Calculated properties

At the HSE06 hybrid DFT level, the (1 1 0) facet of RhNbO4 (I41md) (11.9 Å film) shows a VBM depth below vacuum of 7.7 eV.

At the PBEsol+D3 level, a freestanding sheet of BiSbSeTe2 (R-3m) (2 layers) shows a VBM depth below vacuum of 5.1 eV.

According to r2SCAN meta-GGA, the (100) surface of Rb2AgBiCl6 (I4/m) (14.6 Å film) has a VBM depth below vacuum of 6.1 eV.

According to HSE06+D3, a freestanding sheet of ScTeI (Pmmn) (3 layers) has a VBM depth below vacuum of 5.6 eV.

According to DFT-LDA, the (100) surface of YFeF6 (C2/m) (5.2 Å film) has a VBM depth below vacuum of 8.6 eV.

At the HSE06 hybrid DFT level, a freestanding sheet of HPbOI (C2/m) (1 layer) shows a VBM depth below vacuum of 6.2 eV.

At the HISS level, a neutral S antisite on the Te site in a sheet of ordered GaTe0.5S0.5 (32-atom cell) (remark: doubtful) shows a VBM depth below vacuum of 6.4 eV.

According to HISS, the (0 0 1) facet of Ca2CdO3 (Immm) (5.0 Å film) has a VBM depth below vacuum of 3.9 eV.

At the HSE06 hybrid DFT level, the (001) surface of Mg2GeO4 (Fddd) (5.4 Å film) shows a VBM depth below vacuum of 7.6 eV.

According to r2SCAN+SOC, the (1 1 0) facet of RbUAuSe3 (Cmcm) (7.9 Å film) has a VBM depth below vacuum of 4.6 eV.

According to r2SCAN meta-GGA, the (1 0 0) facet of Cs2ZnSnTe4 (I-42m) (4.5 Å film) has a VBM depth below vacuum of 5.3 eV.

According to MS0, the (10-11) facet of ZrGe2O6 (P-31m) (12.4 Å film) has a VBM depth below vacuum of 7.4 eV.